Calculated properties

DFT-LDA gives SnGe4Se4Te [R3m] a shear modulus (VRH average) of 32.02 GPa, a Young's modulus E in the Hill approximation of 79.07 GPa, an elastic stiffness c11 of 114.1 GPa, an elastic stiffness c12 of 25.50 GPa and an elastic stiffness c13 of 31.89 GPa.

GGA-PBEsol predicts that Ca3MgPBiI2 [Pm] has a shear modulus (VRH average) of 17.52 GPa, a Young's modulus E in the Hill approximation of 43.76 GPa, an isotropic Poisson ratio (VRH) of 0.249, a polycrystalline longitudinal elastic wave velocity vl of 3.494 km s⁻¹ and an isotropic aggregate VS of 2.021 km s⁻¹.